Computed values

r2SCAN predicts that monoclinic Ag₂CdSnSeS₃ (No. 7) (carriers: holes, per-atom: 0.1) has a superconducting critical temperature Tc at a hole concentration of 0.1 per atom in r2SCAN of 0.3 K, a Tc (anisotropic, r2SCAN, 0.1 holes/atom) of 0.3 K, an electron-phonon coupling strength calculated with r2SCAN at a hole concentration of 0.1 per atom of 0.40 and an ω_log (r2SCAN, 0.1 holes/atom) of 7.5 meV. As measured, Si (Fd-3m) has a superconducting temperature of 0.35 K (heavily boron-doped layer, 6e20 B per cm3, gas immersion laser doping, approximate). r2SCAN gives diamond cubic Si (carriers: holes, per-atom: 0.1) a superconducting critical temperature Tc at a hole concentration of 0.1 per atom in r2SCAN of 0.5 K, a Tc (anisotropic, r2SCAN, 0.1 holes/atom) of 0.5 K, an electron-phonon coupling strength calculated with r2SCAN at a hole concentration of 0.1 per atom of 0.35 and an ω_log (r2SCAN, 0.1 holes/atom) of 32.1 meV. r2SCAN predicts that orthorhombic Ag₂SiTe₂Se (No. 36) (carriers: holes, per-atom: 0.1) has a superconducting critical temperature Tc at a hole concentration of 0.1 per atom in r2SCAN of 1.2 K, a Tc (anisotropic, r2SCAN, 0.1 holes/atom) of 1.3 K, an electron-phonon coupling strength calculated with r2SCAN at a hole concentration of 0.1 per atom of 0.62 and an ω_log (r2SCAN, 0.1 holes/atom) of 4.9 meV. r2SCAN predicts that rhombohedral GaS (No. 160) (carriers: holes, per-atom: 0.1) has a superconducting critical temperature Tc at a hole concentration of 0.1 per atom in r2SCAN of 3.0 K, a Tc (anisotropic, r2SCAN, 0.1 holes/atom) of 3.4 K, an electron-phonon coupling strength calculated with r2SCAN at a hole concentration of 0.1 per atom of 0.60 and an ω_log (r2SCAN, 0.1 holes/atom) of 12.6 meV. r2SCAN predicts that Ag2HgSnTe4 (I-4) (carriers: holes, per-atom: 0.1) has a superconducting critical temperature Tc at a hole concentration of 0.1 per atom in r2SCAN of 0.0 K, a Tc (anisotropic, r2SCAN, 0.1 holes/atom) of 0.0 K, an electron-phonon coupling strength calculated with r2SCAN at a hole concentration of 0.1 per atom of 0.27 and an ω_log (r2SCAN, 0.1 holes/atom) of 5.2 meV.